DFT results

Task: estimate the PET-OMAD-S+D3(BJ) (machine-learned potential) result for MoSeTe in #6.
Answer: heat of formation -0.46 eV/atom

Q: What does GGA-PBE give for the (110) surface plane of MnNiAgGa in #99 (film thickness 6.1 Å)?
A: The DOS near E_F (about ±0.2 eV) is 0.677 states/eV per atom, the spin polarization P close to the Fermi level is -31.57 % and the maximum local spin moment is 3.829 μ_B.

Q: What does GGA-PBE give for the (010) surface of FeB-type TiSi in Pnma (7.2 Å film) (remark: doubtful: it includes the strain energy of another functional's geometry)?
A: The γ_surf is 1.94 J m⁻².

Task: estimate the GGA-PBEsol result for the (10-11) surface plane of Al3Ni2 in #166 (film thickness 7.1 Å).
Answer: γ_surf 1.65 J m⁻²

Task: estimate the rVV10 result for Sn4Ge4Te9S3 in P1.
Answer: mixing energy relative to SnGeS3 and SnGeTe3 in the P21/c structure 12.06 meV/atom

Q: What does DFT-LDA give for the (101) surface plane of CaCo2As2 in #139 (film thickness 7.5 Å)?
A: The work function is 4.70 eV.

Task: estimate the DFT-LDA result for the (11-20) surface plane of ordered Ga0.25Al0.75As in #160 (film thickness 10.0 Å).
Answer: electron affinity χ 4.72 eV

Task: estimate the GGA-PBE result for the (100) surface plane of TaNi3 in #59 (film thickness 8.5 Å).
Answer: work function 4.80 eV

Task: estimate the DFT-LDA result for a neutral Si-site vacancy in CSi2O6 in #5 (36-atom supercell, referenced to the pure elements) (remark: doubtful: it includes the strain energy of another functional's geometry).
Answer: defect formation energy 15.61 eV

Q: What does HSE06@PBE give for the (11-20) surface of GeSiC2 in R3m (7.9 Å film, hydrogen-capped)?
A: The electron affinity χ is 2.29 eV.

Q: What does SevenNet-0 (machine-learned potential) give for K at the Sr position in SrAl2Si2 in #164 (1 out of 6)?
A: The ΔE_sub is 1.25 eV.

Q: What does GGA-PBEsol give for KLiNb2Se4 in #164?
A: The cell parameter a is 3.517 Å, the unit-cell edge length c is 14.82 Å, the mass per unit volume is 5.729 g cm⁻³, the average nearest-neighbor distance is 2.681 Å and the shortest interatomic contact is 2.602 Å.

Task: estimate the GGA-PBEsol result for In2AlGaAsSb3 in #38.
Answer: volume per atom 30.2 Å^3/atom

Task: estimate the r²SCAN result for ordered InBr0.75Cl0.25 in #8.
Answer: m_e* 0.26 m_0

Q: What does GGA-PBE give for the (010) surface plane of Mg2CdZnO4 in #8 (film thickness 8.4 Å)?
A: The average nearest-neighbor distance is 1.975 Å, the distance between the top and bottom atomic planes of the slab is 7.095 Å and the shortest interatomic contact is 1.890 Å.

Q: What does PET-OMAD-S (machine-learned potential) give for the (110) surface plane of ZrSnS4 in #74 (film thickness 5.1 Å)?
A: The γ_surf is 0.41 J m⁻².